Formula  Space group  System  Method  Remark  Work function [eV]
Sr<sub>2</sub>Ba<sub>2</sub>P<sub>2</sub>O  I4/mmm, #139  (100)-oriented surface, d<sub>slab</sub> = 12.1 Å  SG4  -  2.16
Ni<sub>4</sub>Ti  I4/m, #87  (110)-oriented surface, d<sub>slab</sub> = 15.9 Å  WC  -  4.28
Zn<sub>8</sub>Cu  I4/mmm, #139  (110)-oriented surface, d<sub>slab</sub> = 11.4 Å  PBEsol  -  4.48
Sr4Ca3  I4/mmm  (110) surface, 9.7 Å film  r2SCAN+SOC  -  2.65
CuAu<sub>5</sub>  P-62m, #189  (10-10)-oriented surface, d<sub>slab</sub> = 8.5 Å  PBEsol  -  5.11
AuYCaGe  F-43m, #216  (110)-oriented surface, d<sub>slab</sub> = 10.1 Å  r²SCAN  -  3.28
NiPt<sub>2</sub>Co<sub>3</sub>Si<sub>3</sub>  P3m1, #156  (11-20)-oriented surface, d<sub>slab</sub> = 7.6 Å  r²SCAN  doubtful  4.77
Cu<sub>6</sub>Au<sub>5</sub>Mn  Immm, #71  (001)-oriented surface, d<sub>slab</sub> = 5.9 Å  HSE06  doubtful  4.78
Sn<sub>2</sub>AuPtSr  P4/nmm, #129  (100)-oriented surface, d<sub>slab</sub> = 4.7 Å  PBEsol  -  3.52
Sb<sub>2</sub>AsS<sub>2</sub>  -  point defect S<sub>Sb</sub><sup>×</sup> (3-fold site) in a sheet, 30 atoms per supercell  HSE06  -  5.04
Pd<sub>2</sub>ScY  P4/mmm, #123  (110)-oriented surface, d<sub>slab</sub> = 9.5 Å  LDA  -  3.50
TiHf<sub>3</sub>Te<sub>8</sub>  R-3m, #166  isolated sheet, 3-layer slab  HISS  doubtful  4.95
In<sub>3</sub>Sb<sub>2</sub>  P-3m1, #164  (10-10)-oriented surface, d<sub>slab</sub> = 8.5 Å  MGGAC  doubtful  4.54
Ag<sub>2</sub>Au<sub>8</sub>Sc  -  thin (100)-oriented layer, about 14 Å thick, orientation given in the ordered crystal's axes, with zinc in place of the outermost silver  vdW-DF-cx  -  4.20
CaPtAl  P4/nmm  (100) surface, 4.2 Å film  AM05  -  2.00
RuW<sub>2</sub>Ta<sub>3</sub>  P4/mmm, #123  (101)-oriented surface, d<sub>slab</sub> = 12.1 Å  r2SCAN+SOC  -  3.84
FeMnB<sub>2</sub>  Amm2, #38  (010)-oriented surface, d<sub>slab</sub> = 8.7 Å  HSE06  -  4.13
InHf<sub>5</sub>  P4/mmm, #123  (110)-oriented surface, d<sub>slab</sub> = 8.8 Å  r²SCAN  -  3.92
Sr4S3  R-3m  (10-11) surface, 10.9 Å film  r²SCAN  -  3.41
Hf3Mn2Ir  P4/mmm  (110) surface, 8.9 Å film  LDA  -  4.16
Pd<sub>8</sub>Ti  I4/mmm, #139  (001)-oriented surface, d<sub>slab</sub> = 7.7 Å  MS-PBEl  -  4.64
MoRbTeO<sub>6</sub>  P312, #149  (11-20)-oriented surface, d<sub>slab</sub> = 5.3 Å  r²SCAN  doubtful: the cell's symmetry or starting geometry may have kept it from a lower structure  5.09
double perovskite MoYBa<sub>2</sub>O<sub>6</sub>  -  (110)-oriented surface, d<sub>slab</sub> = 8.8 Å  BEEF-vdW  -  3.35
AuBaO<sub>2</sub>  C2/m, #12  (110)-oriented surface, d<sub>slab</sub> = 14.7 Å  r2SCAN+D3(BJ)-ATM  -  5.37